With RPBE ΔSCF on r2SCAN+rVV10 geometries, we obtain for a surface Ni atom (bonded to 4 Si, and to N of the adsorbate; 0.4 Å above the adsorbate-free surface's top heavy atom) beside reacted N2O (split into N2 (on Ni) and O (on Si)) on clean NiSi(010) surface (indexed in Pnma with b as the shortest axis) (coverage 0.89 per nm²) (remark: its lab check passed, but had no case like this; the thin slab distorts; the surface is metastable, as it has a lower form; other products may be lower) a Ni 2p3/2 core-level shift with respect to the substrate line of -0.60 eV.